Computed values

Task: estimate the r²SCAN+rVV10 result for a ferroelectric Pca2_1 Hf₀.₅Zr₀.₅O₂(111) film sandwiched between Ru(0001) electrodes under short-circuit conditions (6 cation planes thick, ordered alloy, hcp Ru strained to fit the film, abrupt single-domain model, polarization counted from cubic fluorite, with In in place of all the outermost cations and 1/2 O removed for each outermost cation at its top interface, polarized away from the top interface, planes counted from the interface that the polarization points away from) (remark: not checked against measurements).
Answer: out-of-plane polar cation-anion offset in cation plane 2 0.12 Å, out-of-plane polar cation-anion offset in cation plane 3 0.14 Å, out-of-plane polar cation-anion offset in cation plane 4 0.15 Å, out-of-plane polar cation-anion offset in cation plane 5 0.14 Å and out-of-plane polar cation-anion offset in cation plane 6 0.19 Å

Q: What does DFT (r2SCAN) give for the Zn-doped Σ5 (001) twist grain boundary of fcc Ir (solute in place of Ir, solute density per area 1.35 nm⁻²)?
A: The shortest Zn-Ir distance is 2.77 Å, the Bader charge of the Zn solute is 0.69 e and the expansion normal to the boundary, relative to the clean one is 0.00 Å.

Task: estimate the rev-vdW-DF2 result for cyclo[CH₂CH₂CH₂CH₂CH₂CH]* + * → cyclo[CH₂CH₂CH₂CH₂CHCH]* + H* over Rh(100) (remark: this method missed its lab check).
Answer: activation barrier from the adsorbed reactant 0.29 eV

Task: estimate the rev-vdW-DF2 result for the reaction Ru(acac)2(CO)2* → Ru(acac)2(CO)* + CO* on Al-terminated RuAl(100) precovered with 1.9 CH3CH(CH2)CH3 per nm² (1.61 nm² cell, acac: acetylacetonate) (remark: this method missed its lab check on clean surfaces' barriers).
Answer: activation barrier from the adsorbed reactant 0.91 eV and energy of the transition state relative to the gas-phase reactant -3.48 eV

Task: estimate the PBE0-D3(BJ)/SMD//B3LYP-D4 result for the oxidation of the Si–H bond in the silicon cluster model Si(SiH₃)(OH)₂–H by aqueous H₂SO₅ (stepwise oxidation mechanism, with 3 additional explicit waters, etchant as a preformed complex at 1 M) (remark: this method missed its lab check; the change with temperature is unreliable).
Answer: log10 of the Eyring rate per bond in s⁻¹ (80 °C, 1 mol/L of preassociated etchant) 0.4 and log10 of the Eyring rate per bond in s⁻¹ (130 °C, 1 mol/L of preassociated etchant) 0.8

Q: What does harmonic transition-state theory on optB88-vdW//rev-vdW-DF2 give for *CH₃CH₂OH → *CH₃CH₂O + *H on CH₂CHCHCH₂*-precovered Mo(110), 1.8 CH₂CHCHCH₂* nm⁻² (1.12 nm² of surface per periodic cell) (remark: the same calculation in rev-vdW-DF2 missed its lab check on clean surfaces' barriers; the layer has a lower arrangement that the search missed)?
A: The log10 of the forward rate constant in s⁻¹ (200 °C) is 11.7, the log10 of the forward rate constant in s⁻¹ (300 °C) is 12.0, the log10 of the forward rate constant in s⁻¹ (400 °C) is 12.3 and the log10 of the backward rate constant in s⁻¹ (300 °C, per site at unit coverages) is -3.5.

Q: What does HSE06 on r²SCAN geometries give for an O atom (bonded to 4 In at 2.10 to 2.59 Å) in amorphous indium gallium oxide with an atomic In:Ga ratio of 1:1 (undefected host, quenched structure no. 5) (remark: such values missed their lab check; a learned potential made the glass)?
A: The quadrupole coupling C_Q of ¹⁷O is 4.74 MHz.

Task: estimate the r²SCAN+rVV10 result for wz-GaN:Zn,Sn with 25% Zn and 25% Sn as percentages of all cation sites (relaxed lattice parameters and positions (zero stress), one Ga₂₄Zn₁₂Sn₁₂N₄₈ SQS, no configurational averaging) (remark: the gap is narrow, which makes responses unsure).
Answer: mean Born effective charge of N (perpendicular to c) -2.67 e and mean Born effective charge of N (along c) -2.83 e

Q: What does DFT (r2SCAN) give for cubic SrTiO3 (Pm-3m) with H on 1.23% of the O sites (6.2×10²⁰ cm⁻³) (periodic array of neutral dopants, at the undoped r2SCAN lattice, site symmetry 4/mmm) (remark: not checked against measurements)?
A: The mean nearest-neighbor distance of H is 2.021 Å, the displacement of H from the lattice site is 0.00 Å and the mean nearest-neighbor distance of the replaced atom in the undoped host is 1.953 Å.

Task: estimate the r²SCAN+rVV10//rev-vdW-DF2 result for atomic H adsorbed on Ru(0001) precovered with 11.8 F per nm² (1.02 nm² cell) (remark: the same calculation in rev-vdW-DF2 missed its lab check on clean surfaces).
Answer: formation energy (against H2(g)) 0.04 eV and change in adsorption energy from the clean surface (positive if weaker) 0.77 eV

Task: estimate the PBE0-D3(BJ)//ωB97X-D3(BJ) result for the gas-phase ion-pair formation e⁻ + MgCpCl → MgCp⁺ + Cl⁻ + e⁻ (remark: not checked against measurements).
Answer: thermochemical threshold energy at 0 K 7.88 eV

Q: What does transition-state theory with Eckart tunneling on ωB97M-V//ωB97X-D3(BJ) give for the bimolecular gas-phase exchange BH₂CH₃ + SiH₄ → BH₃ + SiH₃CH₃ (remark: not checked against measurements)?
A: The log10 of the reaction probability per collision (100 °C, high-pressure limit) is -15.2, the log10 of the reaction probability per collision (200 °C, high-pressure limit) is -13.0, the log10 of the reaction probability per collision (300 °C, high-pressure limit) is -11.5 and the log10 of the reaction probability per collision (400 °C, high-pressure limit) is -10.5.

Q: What does r²SCAN molecular dynamics give for one impact of a neutral 75 eV Ar atom on Si(100)-(2×1):Cl with one Cl per dimer Si atom (along the surface normal, aimed 0.1 Å off the outermost atom (Cl), line of flight 0.10 Å from Cl located 1.9 Å above the top and 0.67 Å from Si at the top, substrate at 0 K, depths positive below the host's highest atom, negative above) (remark: one trajectory, not a mean)?
A: The kinetic energy of the projectile (at 0.7 fs) is 75.01 eV, the kinetic energy of the projectile (at 4.1 fs) is 74.94 eV, the kinetic energy of the projectile (at 7.5 fs) is 73.92 eV, the kinetic energy of the projectile (at 11 fs) is 66.77 eV, the kinetic energy of the projectile (at 15 fs) is 30.93 eV and the kinetic energy of the projectile (at 16 fs) is 17.85 eV.

Q: What does DFT (r2SCAN) give for an O atom (bonded to 3 In and 1 Zn; 3.90 Å from the defect) at an O vacancy (charge 0; the missing O was bonded to 4 Zn; nearest metals Zn at 1.6 Å, Zn at 1.6 Å, Zn at 1.7 Å, Zn at 2.1 Å and Ga at 3.5 Å) in amorphous InGaZnO_x (In/Ga/Zn molar ratio 5/1/6) (remark: not checked against measurements; a learned potential made the glass; with the core hole its sign may differ)?
A: The initial-state O 1s binding-energy shift (relative to its element's mean in the defect-free film) is -0.46 eV and the initial-state O 1s binding-energy shift (relative to the same atom without the defect) is -0.08 eV.

Task: estimate the DFT (r2SCAN) result for a vacancy–N defect pair (V_Ga–N_O) in β-Ga₂O₃ (C2/m) (with the Ga site 4-coordinated by O (⟨d⟩ = 1.84 Å) and the O site 3-coordinated by Ga (⟨d⟩ = 1.87 Å), net spin moment 0 μ_B at q = -2, 1 μ_B at q = -3) (remark: one charge is never the lowest (negative U); a lower electronic state was found; the pair isn't bound at some charges; one vibration describes it poorly; such values missed their lab check).
Answer: Huang Rhys factor (charge -2, from the geometry of charge -3) 26, effective phonon energy (charge -2, along the -2/-3 configuration coordinate) 55 meV and effective phonon energy (charge -3, along the -2/-3 configuration coordinate) 31 meV

Q: What does ωB97M-V//ωB97X-D3(BJ) give for the gas-phase dissociation Cr(CO)4(CNMe)⁺ → Cr(CO)3(CNMe) + CO⁺ (CNMe: methyl isocyanide) (remark: not checked against measurements; far from the other functionals; the double hybrid and the other functionals disagree; a ground state's spin is unsure)?
A: The dissociation energy at 0 K is 9.23 eV.